{"compound": "pristine rutile TiO2(110)", "system": "Mo atom (in ClMoO2; bonded to 2 O and Cl, and to O of the surface) of reacted MoO2Cl2 (split into ClMoO2 (on O and Ti) and Cl (on Ti)), coverage 0.87 per nm²", "method": "PBEsol ΔSCF on r2SCAN+rVV10 geometries", "remark": "not checked against measurements; other products may be lower; less sure, as electrons probably drifted into a level that the hole pulls down; less sure for a transition metal in a compound", "core-level Mo 3d5/2 binding-energy shift (relative to Mo bonded to 2 O and 2 Cl in gaseous MoO2Cl2) [eV]": -1.28}